Crystal	Case	Method	Remark	Result
an O vacancy near the interface of amorphous HfO2 on amorphous InGaZn4O7	6.7 Å into the amorphous InGaZn4O7 from interface 1, at a site bonded to 2 Ga + 1 Zn	r2SCAN meta-GGA	one site in one model; one charge is only metastable; not converged with the cell's size; a lower structure may be missing; the same calculation in HSE06 missed its lab check	(+2/+1) charge transition level above the a-InGaZn4O7 VBM 3.19 eV
interstitial H near the interface of amorphous Al2O3 on amorphous InGaZn4O7	1.2 Å into the amorphous InGaZn4O7 from interface 1, bonded to 1 O at charge +1, bonded to 1 In at charge -1	HISS	one site in one model; one charge is only metastable; the glass itself may hold the carrier; its depth differs with its charge; the same calculation in HSE06 missed its lab check	(+1/-1) charge transition level above the a-InGaZn4O7 VBM 3.98 eV